First-principles data

brucite-type FeO$_{2}$H$_{2}$ by DFT (r2SCAN) → formation energy -1.11 eV/atom; vs lab value: formation enthalpy = -569 kJ/mol (C6 type, 298.15 K)